Simulation summary

When Mg at the Σ13 (431)[-111] symmetric tilt grain boundary in bcc Mo (substituting for Mo, 0.99 solute atoms per nm²) is calculated with r2SCAN meta-GGA, the minimum Mg-Mo internuclear distance is 2.79 angstrom, the Bader charge qB of the Mg impurity is 1.56 e and the change in grain boundary normal expansion with respect to the clean boundary is 0.01 angstrom.
When a Zn atom (bonded to 5 O; 3.71 Å from the defect) at interstitial H (charge -1; as a hydroxyl; nearest metals Zn at 2.3 Å, In at 2.4 Å, Zn at 2.5 Å, Zn at 2.6 Å and In at 3.1 Å) in amorphous In-Zn oxide (In:Zn = 1:2) is calculated with r2SCAN meta-GGA (remark: not checked against measurements; a learned potential made the glass; it may ionize in a larger cell; metals trap two of the electrons, and in HSE06 such forms are almost never as stable as charge +1; includes a lasting rearrangement of the glass; without the cell's charged background, about 0.2 eV higher per unit of positive charge; with the core hole its sign may differ), the initial-state Zn 1s core-level binding energy shift relative to the Zn average in the defect-free film is -0.16 eV and the initial-state Zn 1s core-level binding energy shift relative to the same atom in the defect-free structure is 0.01 eV.